r2SCAN+U predicts that tetragonal Sr₂CrTaO₆ (I4/m, tetragonal) has a mean Cr spin moment together with the spin it induces in its surroundings of 3 Bohr magnetons. DFT-r2SCAN predicts that monoclinic Y₄Rh₂Zn₅ (P2/m, monoclinic) has a Zn–Zn nearest-neighbor distance of 2.59 Å, a shortest Rh–Zn bond length of 2.64 Å and a shortest Y–Rh bond length of 2.72 Å. DFT-r2SCAN gives hexagonal CrNi₇ (P6̄m2, hexagonal) a Cr 3d partial density of states at the Fermi level per eV per Cr atom of 1.35 and a Ni 3d partial density of states at the Fermi level per eV per Ni atom of 1.26. r2SCAN+U predicts that monoclinic AgMnF₄ (P2₁/c, monoclinic) has an effective valence band density of states (300 K) of 1.1e+20 cm⁻³, an E(VB) − E(VB−1) in the spin channel of the valence-band maximum of 0.35 eV and an energy separation between the spin-up and spin-down valence-band maxima of 0.15 eV. GW (G₀W₀@r2SCAN) gives chalcopyrite BeGeAs₂ a theoretical bandgap of 1.54 eV. r2SCAN+rVV10 gives trigonal CsK₃Na₂Bi₂ (P3m1, trigonal) an electron occupation of the 6p subshell per bismuth atom of 4.7 and a band center ε_6p − E_VBM of occupied Bi states of -0.53 eV. r2SCAN+rVV10 predicts that triclinic C₁₀H₁₃AgO₂S₂ (P1̄, triclinic) has a mean Bader basin volume V_Bader of Ag of 19.9 Å³, a mean Bader basin volume V_Bader of H of 6.5 Å³, a mean Bader basin volume V_Bader of C of 10.5 Å³, a mean Bader basin volume V_Bader of O of 15.7 Å³ and a mean Bader basin volume V_Bader of S of 22.6 Å³. DFT-r2SCAN gives triclinic Rb₂Cr₂O₇ a mean Bader basin volume V_Bader of Rb of 26.0 Å³, a mean Bader basin volume V_Bader of Cr of 7.4 Å³ and a mean Bader basin volume V_Bader of O of 18.5 Å³. r2SCAN+U gives monoclinic Fe₃TeO₈ (P2, monoclinic) a theoretical min. direct gap of 0.35 eV and a theoretical SOC-corrected band gap of 0.25 eV. r2SCAN+rVV10 predicts that orthorhombic TlGa₄I₅ (Immm, orthorhombic) has a principal component of the electric field gradient at the thallium site of -6.59 ×10²¹ V/m² and a Tl-site field-gradient asymmetry parameter of 0.51. r2SCAN+SOC predicts that TiMn5Al4 (P4/mmm) has a spin magnetization μ₀M of 1.17 T. r2SCAN shifted to the HSE06 gap predicts that monoclinic NiGa₂S₄ (C2, monoclinic) has a theoretical offset of the absorption onset above the band gap of 0.56 eV, a photon energy at which the direct absorption coefficient reaches 10 μm⁻¹ of 2.93 eV, an α at 589 nm (direct transitions only) of 0.00 per μm and a theoretical maximum power conversion efficiency of a 0.5 μm thick solar cell from direct absorption of 9.1 %. DFT-r2SCAN gives hexagonal CaYPd₈B₂ (P6/mmm, hexagonal) an interband ε2 at 3 eV of 11 and an interband ε2 at 5 eV of 5.5. r2SCAN shifted to the HSE06 gap gives CuCoSnS4 (Imma) a refractive index na at 589 nm of 3.87, a refractive index nb at 589 nm of 4.07 and a c-axis refractive index at 589 nm of 4.26. DFT-r2SCAN predicts that cubic MoFe₄Ni (F4̄3m, cubic) has a local magnetic moment on Mo of -1.27 Bohr magnetons, a local magnetic moment on Fe of 2.31 Bohr magnetons and a local magnetic moment on Ni of 0.48 Bohr magnetons. r2SCAN+U+rVV10 predicts that monoclinic CsKCuBr₄ (P2₁/m, monoclinic) has a principal component of the electric field gradient at the cesium site of -1.23 ×10²¹ V/m², a Cs-site field-gradient asymmetry parameter of 0.82, an absolute value of eQV_zz/h at the cesium nucleus of 0.102 MHz, a Cs NQR frequency ν_NQR (highest line) of 0.020 MHz, a principal component of the electric field gradient at the potassium site of 1.23 ×10²¹ V/m² and a K-site field-gradient asymmetry parameter of 0.17. r2SCAN+rVV10 shifted to the HSE06 gap predicts that monoclinic Na(NH₃)₂Br (C2/c, monoclinic) has a refractive index n (λ → ∞) of 1.56, an electronic dielectric constant of 2.42, a refractive index n (λ = 589 nm) of 1.58, a long-wavelength birefringence of 0.029, a birefringence at 589 nm of 0.033 and a reciprocal dispersive power of 40. r2SCAN+rVV10 gives orthorhombic Nb₂NiTe₅ (Cmcm, orthorhombic) a reflectivity for light of wavelength 450 nm of 35 %, a reflectivity for light of wavelength 550 nm of 45 %, a reflectivity for light of wavelength 633 nm of 45 % and a reflectivity for light of wavelength 650 nm of 44 %. DFT-r2SCAN gives cubic Y₂Rh₆P (Fm3̄m, cubic) a mean Bader basin volume V_Bader of Y of 13.4 Å³, a mean Bader basin volume V_Bader of Rh of 18.0 Å³ and a mean Bader basin volume V_Bader of P of 11.0 Å³. r2SCAN+U predicts that monoclinic LiPaMoO₄ (C2/m, monoclinic) has an average volume per atom of 12.8 A^3/atom. DFT-r2SCAN gives orthorhombic Ba₄Pt₃Au (Pmm2, orthorhombic) a reflectivity for light of wavelength 450 nm of 43 %, a reflectivity for light of wavelength 550 nm of 43 %, a reflectivity for light of wavelength 633 nm of 42 % and a reflectivity for light of wavelength 650 nm of 41 %. r2SCAN+rVV10 predicts that orthorhombic C₈H₈HgN₄S₂ (Fdd2, orthorhombic) has an effective mass of holes in the c direction of 0.65 m₀, a mh* (∥ a) of 3.2 m₀ and a b-axis hole effective mass of 34 m₀. DFT-r2SCAN gives tetragonal Sc₂MnPdC (P4/mmm, tetragonal) a mean Mn spin moment together with the spin it induces in its surroundings of 2.83 Bohr magnetons. r2SCAN+U gives triclinic CuFe₂(AsO₄)₂(OH)₂ (P1̄, triclinic) a first-order pressure coefficient of the electronic gap of -28.9 meV/GPa, a theoretical dE_g/d ln V of 1.91 eV, a logarithmic volume derivative of the magnetic moment of 0.00 and a bulk modulus of 65.9 GPa.